DFT results

Q: What does r2SCAN+rVV10 give for trigonal ordered MoSe0.5S1.5 (No. 156)?
A: The rms displacement along one axis at 298 K (Mo) is 0.065 Å, the rms displacement along one axis at 298 K (Se) is 0.073 Å and the rms displacement along one axis at 298 K (S) is 0.075 Å.

Task: estimate the DFT-r2SCAN result for orthorhombic La4 O4 Se3 (No. 38) (at a temperature of 300 K).
Answer: median speed (heat carriers along the worst direction) 1.9 km/s and median lifetime (heat carriers along the worst direction) 24 ps

Task: estimate the DFT-r2SCAN result for orthorhombic Hf2 N1 Zr1 (No. 65) (remark: without LO-TO splitting).
Answer: top optical phonon 616 cm⁻¹

Q: What does DFT-r2SCAN give for orthorhombic Gd4 Ge1 O8 (No. 62) (at a temperature of 600 K)?
A: The frequency below which heat is carried in 100 nm grains (50%) is 67 cm-1 and the frequency below which heat is carried in 100 nm grains (90%) is 313 cm-1.

Q: What does HSE06 + spin-orbit coupling give for electron transport in cubic As1 Au1 Ba2 (No. 225)?
A: The Seebeck coefficient at 900 K (doping 1e+18 per cm³) is -413 μV/K, the Seebeck coefficient at 900 K (doping 1e+19 per cm³) is -407 μV/K, the Seebeck coefficient at 900 K (doping 1e+20 per cm³) is -221 μV/K and the Seebeck coefficient at 900 K (doping 1e+21 per cm³) is -76 μV/K.

Task: estimate the r2SCAN+U result for rhombohedral Fe1 O6 Rh1 Sr3 (No. 167) (at a temperature of 600 K).
Answer: frequency below which heat is carried (50%) 78 cm-1 and frequency below which heat is carried (90%) 243 cm-1

Task: estimate the r2SCAN+U result for orthorhombic Cr1 O6 W1 Y1 (No. 33).
Answer: energy of formation -2.84 eV per atom

Q: What does DFT-r2SCAN give for orthorhombic yttrium polyphosphate (YP3O9) (No. 20) (remark: without LO-TO splitting)?
A: The top optical phonon is 1284 cm⁻¹.

Task: estimate the HSE06 + spin-orbit coupling result for electrons in Rb2TeSe4 (C2/m).
Answer: Seebeck coefficient at 600 K (doping 1e+18 per cm³) -625 μV/K, Seebeck coefficient at 600 K (doping 1e+19 per cm³) -428 μV/K, Seebeck coefficient at 600 K (doping 1e+20 per cm³) -236 μV/K and Seebeck coefficient at 600 K (doping 1e+21 per cm³) -93 μV/K

Q: What does DFT-r2SCAN give for rhombohedral Se4 Te1 Zn5 (No. 160)?
A: The strongest infrared line is 194 cm-1, the strongest infrared line's intensity is 682 km/mol, the total infrared intensity is 1693 km/mol and the highest polar longitudinal frequency is 243 cm-1.

Task: estimate the DFT-r2SCAN result for Ca2TiO(PO4)2 (Cc) (remark: signs depend on the cell's orientation).
Answer: Pockels coefficient (r23) -5.71 pm/V, Pockels coefficient (r21) -3.38 pm/V, Pockels coefficient (r42) -1.52 pm/V and Pockels coefficient (r62) -1.11 pm/V

Q: What does DFT-r2SCAN give for cubic Ga1 Li2 Pd1 (No. 216)?
A: The resistivity rise at 300 K is 0.37 % per K, the resistivity at 77 K is 1.5 μΩ cm, the resistivity of 8nm wire along best of three axes at 300 K is 20 μΩ cm, the current weighted mean free path at 300 K is 9.9 nm, the Drude lifetime at 300 K is 9.6 fs and the electronic thermal conductivity by Wiedemann Franz at 300 K is 83 W/(m K).

Task: estimate the r2SCAN+U result for tetragonal Co1 Fe8 O16 Zn3 (No. 115) (at a temperature of 600 K).
Answer: lattice thermal conductivity (a) 8.8 W/(m K), lattice thermal conductivity (b) 8.8 W/(m K) and lattice thermal conductivity (c) 8.9 W/(m K)

Task: estimate the r2SCAN + spin-orbit coupling result for p-type carriers in rhombohedral magnesium indium selenide (MgIn2Se4) (No. 166) (remark: The undoped crystal's own electrons and holes change the coefficient by 10 μV/K or more up to 10¹⁹ per cm³ at 900 K, and the second set's often at heavier doping and lower temperature too. Those values, of which some even have their sign reversed, hang on the gap, and on giving electrons and holes the same relaxation time. r2SCAN usually makes a gap too narrow. HSE06 gives these bands a gap of 1.17 eV).
Answer: Seebeck coefficient at 600 K (doping 1e+18 per cm³) 661 μV/K, Seebeck coefficient at 600 K (doping 1e+19 per cm³) 472 μV/K, Seebeck coefficient at 600 K (doping 1e+20 per cm³) 285 μV/K and Seebeck coefficient at 600 K (doping 1e+21 per cm³) 142 μV/K

Task: estimate the r2SCAN + spin-orbit coupling result for electron transport in rhombohedral zinc carbodiimide (ZnCN2) (No. 166).
Answer: highest power factor over relaxation time (300 K) 11 ×10¹⁰ W/(m K² s), highest power factor over relaxation time (600 K) 31 ×10¹⁰ W/(m K² s) and highest power factor over relaxation time (900 K) 56 ×10¹⁰ W/(m K² s)

Task: estimate the DFT-r2SCAN result for hexagonal Cu1 Ge1 Ho3 S7 (No. 173) (at a temperature of 600 K).
Answer: cubic forces at classical thermal displacements percent of harmonic 24, four phonon percent of heat carrying phonons scattering 13 and tunnelling percent of conductivity 24

Q: What does HSE06 + spin-orbit coupling give for electron transport in trigonal Ag1 O6 Ta1 Te1 (No. 163)?
A: The Seebeck coefficient at 900 K (doping 1e+18 per cm³) is -654 μV/K, the Seebeck coefficient at 900 K (doping 1e+19 per cm³) is -456 μV/K, the Seebeck coefficient at 900 K (doping 1e+20 per cm³) is -259 μV/K and the Seebeck coefficient at 900 K (doping 1e+21 per cm³) is -75 μV/K.

Q: What does r2SCAN + spin-orbit coupling give for electron transport in tetragonal Al2 Bi1 Se4 (No. 126)?
A: The Seebeck coefficient at 900 K (doping 1e+18 per cm³) is -711 μV/K, the Seebeck coefficient at 900 K (doping 1e+19 per cm³) is -513 μV/K, the Seebeck coefficient at 900 K (doping 1e+20 per cm³) is -313 μV/K and the Seebeck coefficient at 900 K (doping 1e+21 per cm³) is -100 μV/K.

Task: estimate the r2SCAN + spin-orbit coupling result for holes in PdP2O6 (Pmna) (remark: The holes are so heavy that they may hop rather than move in bands, which the calculation assumes).
Answer: highest power factor over relaxation time (300 K) 12 ×10¹⁰ W/(m K² s), highest power factor over relaxation time (600 K) 14 ×10¹⁰ W/(m K² s) and highest power factor over relaxation time (900 K) 13 ×10¹⁰ W/(m K² s)

Q: What does r2SCAN+U give for monoclinic Ag1 F8 Ni2 Zn1 (No. 12)?
A: The mean on site force constant (Ag) is 225 N/m, the mean on site force constant (Zn) is 172 N/m, the mean on site force constant (Ni) is 216 N/m and the mean on site force constant (F) is 111 N/m.

Task: estimate the DFT-HSE06 result for triclinic NaMg2(SO3)2(OH)·H2O (No. 2).
Answer: electronic permittivity 2.48, refractive index 1.57, birefringence 0.073, reflectance below the gap 0.050 and electronic polarisability 13.6 Å³ per formula unit

Task: estimate the DFT-r2SCAN result for tetragonal silver indium disulfide (at a temperature of 300 K).
Answer: lattice thermal conductivity 0.95 W/(m K), isotopically pure lattice thermal conductivity 0.95 W/(m K), lattice thermal conductivity in 100 nm grains 0.72 W/(m K), lattice thermal diffusivity 0.61 mm²/s, isochoric heat capacity 1.56 MJ/(m³ K) and heat capacity weighted anharmonic linewidth percent of frequency 3.1

Q: What does HSE06 + spin-orbit coupling give for p-type carriers in tetragonal O6 Sr3 Y2 (No. 139)?
A: The Seebeck coefficient at 900 K (doping 1e+18 per cm³) is 714 μV/K, the Seebeck coefficient at 900 K (doping 1e+19 per cm³) is 516 μV/K, the Seebeck coefficient at 900 K (doping 1e+20 per cm³) is 321 μV/K and the Seebeck coefficient at 900 K (doping 1e+21 per cm³) is 162 μV/K.

Q: What does DFT-r2SCAN give for monoclinic Cu2 Ge1 S3 Te1 Zn1 (No. 8) (remark: signs depend on the cell's orientation)?
A: The piezoelectric stress coefficient (e31) is -0.02 C/m², the piezoelectric stress coefficient (e32) is 0.04 C/m², the piezoelectric stress coefficient (e33) is 0.08 C/m² and the piezoelectric stress coefficient (e35) is 0.01 C/m².